Computed values

r²SCAN+rVV10 gives a single tungsten adatom on a bare TiC(100) surface a nearest-neighbor C distance at the saddle point of the minimum-barrier hop of 1.79 angstrom, an elevation above the unadsorbed surface's outermost atom at the activated state of the easiest hop of 1.70 angstrom, a q_Bader(TS), lowest-barrier hop of 0.22 e and an abs(μ_spin) on the adatom (Hirshfeld, easiest-hop saddle) of 0.00 μ_B.